First-principles data

[r2SCAN+D3] KEuGeS4 (space group P21): spin moment of Eu = 6.35 μB
[r2SCAN+D3] EuIn₂As₂ (space group P6₃/mmc, #194): spin moment of Eu = 6.86 μB